At the r2SCAN+rVV10 level, BiInTe2 (R-3m) shows a density of 7.33 g/cm³, an energy above competing phases of 44 meV/atom, a cohesive energy of 2.84 eV/atom and a states at Fermi level of 0.03 per eV per atom.
At the DFT-r2SCAN level, SrLaTa2O3N3 (Cm, no. 8) shows an electronic permittivity behind the polarons of 7.46, a static permittivity behind the polarons of 85.8 and a mean energy of the longitudinal polar phonons of 72 meV.